Calculated properties

At the rev-vdW-DF2 level, H/IrAl(110) (Al/Ir termination, I precoverage 4.9 nm⁻²) (1.02 nm² cell) shows a minimum bond length from adsorbed-species hydrogen to surface iridium of 1.63 Å.